| Compound | Symmetry | System | Functional | Remark | E_surf [J/m²] |
|---|---|---|---|---|---|
| Be7Cd8SnSi16As32 (103) | I-4 | - | r2SCAN | - | 0.70 |
| K2As (01-12) | R-3m | - | r²SCAN+rVV10 | - | 0.39 |
| Y15MoO18(O2)7 | Cm | (130) surface | r2SCAN | perhaps lowered by a distortion | 0.97 |
| Bi31OsO32Se16 (001) | P4mm | - | r2SCAN | - | 0.32 |
| BaZnBe2O4 (10-11) | P-62c | - | r2SCAN | - | 0.99 |
| PdAg7 (111) | Fm-3m | - | r²SCAN+rVV10 | - | 1.27 |
| Ca7Ga3N2 (001) | Cmmm | - | r²SCAN+rVV10 | - | 0.91 |
| Ta2Mn3Ir | P63/mmc | (10-10) surface | r2SCAN | - | 2.39 |
| Mg7BeGa16Si8As32 (211) | I-42m | - | r2SCAN | may be polar | 0.89 |
| In2BiSe (11-20) | P-3m1 | - | r²SCAN+rVV10 | - | 0.36 |
| Ca2Cd2P3 (111) | C2/m | - | r2SCAN | - | 0.64 |
| GaSn6Te8 (0001) | R-3 | - | r²SCAN+rVV10 | - | 0.20 |
| Ba2Pd5Sn3 (211) | Ibam | - | r2SCAN | - | 0.80 |
| BaNb2O6 | C2221 | (010) surface | r2SCAN | - | 1.00 |
| Ag2CuGeSe4 (112) | I-42m | - | r²SCAN+rVV10 | - | 0.57 |
| AgInMo2O8 | C2 | (010) surface | r2SCAN | may be polar | 0.50 |
| LaMn2P2 (103) | I4/mmm | - | r2SCAN | - | 0.86 |
| Hf2S3 (10-1) | C2/m | - | r2SCAN | - | 0.57 |
| Sr5Al6O14 | Cmc21 | (112) surface | r2SCAN | may be polar | 1.28 |
| triclinic bismuth tantalate (1-20) | - | - | r2SCAN | - | 0.81 |
| Nb2Te (001) | C2/m | - | r²SCAN+D4 | - | 0.53 |
| YHf3N (111) | Pm-3m | - | r2SCAN | - | 1.29 |
| Sc5SbSe4 (105) | Immm | - | r2SCAN | - | 0.45 |
| scandium digermanide (021) | Cmcm | - | r2SCAN | - | 1.14 |